DFT results

crystal & symmetry & case & method & remark & result & lab value \\
\hline
tetragonal TiGeO4 & I41md & point defect B_Ge, 1 in 8 & DFT-r2SCAN & - & lattice parameter along the a axis 6.364 Å; c lattice constant 5.894 Å; relative variation of the volume per atom 0.702 % & - \\
orthorhombic TaNb14Ir & Cmmm & point defect V_Nb⁰ (site 3 of 6), 32-atom cell, from the pure elements & DFT-PBEsol & - & ΔE_f 3.29 eV & - \\
IrRh2Pt & R-3m & - & PBEsol+DMFT & - & largest local d moment surviving at long times in the paramagnet 0.136 μ_B; max. d-shell μ_inst 1.293 μ_B; m*/m_band 1.128 & - \\
rhombohedral Sc2BiS & R-3m & point defect As_Bi, 1 in 7 & OFR2 & - & D(E) averaged from about 0.4 eV below to about 0.4 eV above E_F 0.478 states/eV per atom & - \\
B8 AlP & - & point defect B_Al, 1 in 18 & DFT-HSE06 & doubtful: it includes the strain energy of another functional's geometry & substitutional energy 2.36 eV & - \\
monoclinic Ti3NiAg2Al15 & Cm & - & rev-vdW-DF2 & doubtful: it includes the strain energy of another functional's geometry & excess enthalpy over a mechanical mixture of R3m TiNiAl5 and R3m TiAgAl5 10.84 meV/atom & - \\
La3Pd & - & (100)-oriented slab, about 7 Å thick, with Sm for the outermost La & DFT-PBEsol & - & D(E) averaged from about 0.2 eV below to about 0.2 eV above E_F 2.478 states/eV per atom; spin polarization around the Fermi energy 54.92 %; largest single-site spin moment (m_max) 5.763 μ_B & - \\
(110)-oriented orthorhombic Ti2Ni surface & Cmcm & 8.5 Å film & DFT-r2SCAN & - & surface formation energy 2.26 J/m^2 & - \\
ScFe5Ga7 & Imm2 & neutral Fe-on-Ga antisite (next to 5 Fe, 5 Ga and 2 Sc), 26-atom cell & DFT-PBEsol & doubtful: it relaxed to a cell whose proportions differ from the given one's by over 8% & D(E) averaged from about 0.4 eV below to about 0.4 eV above E_F 0.632 states/eV per atom; spin polarization around the Fermi energy -16.22 %; net spin magnetisation per cell 18.82 μ_B; largest single-site spin moment (m_max) 2.212 μ_B & - \\
(101)-oriented tetragonal Sc5IrNi4 surface & P4/mmm & 9.2 Å film & DFT-PBEsol & - & E_vac − E_F 3.73 eV & - \\
(11-20)-oriented trigonal SrMnTeO6 surface & P312 & 10.2 Å film & DFT-r2SCAN & - & surface formation energy 1.32 J/m^2 & - \\
orthorhombic Pu2Pt & Pnma & - & PBEsol+SOC & - & D(E) averaged from about 0.4 eV below to about 0.4 eV above E_F 3.114 states/eV per atom; largest single-site spin moment (m_max) 4.956 μ_B; maximum absolute site-resolved orbital moment m_orb 2.429 μ_B & - \\
(110)-oriented tetragonal Fe3Al5 surface & P4/mmm & 4.1 Å film & DFT-HSE06 & - & D(E) averaged from about 0.2 eV below to about 0.2 eV above E_F 0.256 states/eV per atom; spin polarization around the Fermi energy -10.18 %; largest single-site spin moment (m_max) 2.835 μ_B & - \\
MnAl3 & - & (100) film, about 9 Å thick, with In for the outermost Al & HISS & - & D(E) averaged from about 0.2 eV below to about 0.2 eV above E_F 0.329 states/eV per atom; spin polarization around the Fermi energy 21.10 %; largest single-site spin moment (m_max) 3.934 μ_B & - \\
ilmenite-type CuVO3 & R-3 & point defect Pb_V, 1 in 8 & DFT-r2SCAN & - & substitutional energy 6.42 eV & - \\
tetragonal WO3 & P4/ncc & - & DFT-HSE06 & - & computed widest gap in the density of states around E_F 2.352 eV; computed E_LUMO − E_HOMO 2.352 eV & WO3 (P21/c): band gap 2.7 eV (n-type) \\